| Compound | Symmetry | System | Method | Remark | Result |
|---|---|---|---|---|---|
| TaZrGe2 | No. 25 | -1.6% [010] uniaxial strain | GGA-PBE | - | density of electronic states g(E) within roughly 0.2 eV on either side of the Fermi level 0.522 states/eV per atom; strain energy 2.597 meV atom⁻¹; uniaxial tensile stress (negative in compression) -2.895 GPa |
| TeMoO6 | No. 11 | - | GGA-PBEsol | - | calculated energy band gap 0.00 eV |
| GaB2N3 | Imm2 | -0.8% biaxial strain in the (001) plane | GGA-PBEsol | - | mean atomic volume 7.3 Å³ per atom |
| AlRuLa2O6 | No. 123 | - | GGA-PBEsol | - | calculated energy band gap 0.00 eV |
| ZrSSe | No. 12 | - | PET-OMat-S+D3(BJ) (machine-learned potential) | without LO-TO splitting | ω_max(Γ) 314 cm^-1 |
| Al3PAsSb | No. 156 | - | GGA-PBE | doubtful | static dielectric constant ε_0 12.2 |
| Zr2CaPbO6 | No. 65 | - | r2SCAN+rVV10 | - | formation energy per atom -3.15 eV per atom |
| Sr2HfPbO6 | I4/m | - | DFT-LDA | - | calculated minimum direct band gap 2.422 eV |
| Mn4AgO8 | No. 166 | - | MS2 | doubtful | density of electronic states g(E) within roughly 0.4 eV on either side of the Fermi level 0.245 states/eV per atom; spin polarization near the Fermi level -99.96 % |
| RuPt2Ni | P4/mmm | - | SCAN | - | mean atomic volume 13.3 Å³ per atom |
| Tl2Ni2Tb5Ho3 | No. 216 | - | GGA-PBE | - | unit cell dimension a 13.59 angstrom |
| W3GeSi5 | No. 44 | [100]–[001] shear strain: +1.5% | GGA-PBE | doubtful | density of electronic states g(E) within roughly 0.2 eV on either side of the Fermi level 0.114 states/eV per atom |
| B2 InPd | - | - | rSCAN | - | density of electronic states g(E) within roughly 0.2 eV on either side of the Fermi level 0.320 states/eV per atom; avg. Fermi velocity v_F 11.35 10⁵ m/s |
| WVS3Se | No. 156 | keeping the TaWS3Se lattice | PBE+D3(BJ) | - | net spin moment 0.14 Bohr magnetons per atom |
| Al4P2AsSb | No. 8 | - | GGA-PBE | - | formation energy per atom -0.42 eV per atom |
| CsCl-type ruthenium monosilicide | - | -4.5% [001] uniaxial strain | GGA-PBEsol | - | strain energy 40.59 meV atom⁻¹; uniaxial tensile stress (negative in compression) -23.91 GPa |